{"formula": "NiAsSe", "sg": "P213", "xc": "r²SCAN+rVV10", "bulk modulus B [GPa]": 115}
{"formula": "Mg2TiIn4", "sg": "#139", "xc": "r2SCAN", "shear modulus μ [GPa]": 36, "E [GPa]": 90}
{"formula": "NbCuGe", "sg": "#62", "xc": "the RPA on formation and cohesion (on r²SCAN's orbitals)", "RPA formation energy [eV/atom]": -0.35, "E_coh (RPA) [eV/atom]": 5.04}
{"formula": "LuAgTe2", "sg": "#156", "xc": "r2SCAN", "atomic volume [A^3/atom]": 30.9}